{"formula": "NaAs", "sg": "P2_12_12_1, orthorhombic", "case": "(100) face, 14.8 Å film", "xc": "HSE03", "remark": "doubtful: the gap is so narrow that the bands may be crossed or inverted", "calculated minimum vertical band gap [eV]": 0.093}
{"formula": "WAl5", "sg": "P6_322, hexagonal", "case": "neutral vacancy on the Al sublattice (site 2 of 3), 36-atom cell, Al-rich", "xc": "DFT (PBEsol)", "E_form [eV]": 1.94}
{"formula": "CoNi2Al3", "sg": "P21/m", "case": "(010) surface, 8.0 Å film", "xc": "MEAM (force field)", "surface energy γ [J/m^2]": 1.46}
{"formula": "InGaAl2N4", "sg": "R3m", "case": "Sc substituting for In, 1 in 4", "xc": "DFT (PBE)", "substitution energy [eV]": -3.79}